- Br2 Cd1 Cl2 Rb2 (space group I4/mmm): SOGGA isotropic shear modulus μ (Hill approximation) 7.90 GPa, E_Hill 20.95 GPa, elastic tensor component C11 41.44 GPa, elastic tensor component C12 9.37 GPa, elastic tensor component C13 11.14 GPa